Task: estimate the DFT (r2SCAN) result for tetragonal La$_{2}$IrPt$_{3}$Si$_{4}$ [P-4m2].
Answer: unscreened plasma energy of free electrons 3.95 eV, least unscreened plasma energy over polarisations 2.31 eV, lowest plasmon 16.41 eV, sunlight absorbed by an opaque piece 48 %, daylight through a 10 nm film 32 % and width of hyperbolic range 0.00 eV